Simulation summary

Compound & Symmetry & Theory & Remark & Alloy formation enthalpy from the I4/mmm parent compounds Rb$_2$HfCl$_4$Br$_2$ and Cs$_2$HfCl$_4$Br$_2$ [meV/atom] \\
\hline
HfRbCsCl$_4$Br$_2$ & I$\bar{4}$m2 & DFT (PBEsol) & doubtful: the cell and its end members may not have kept one structure & 1.340 \\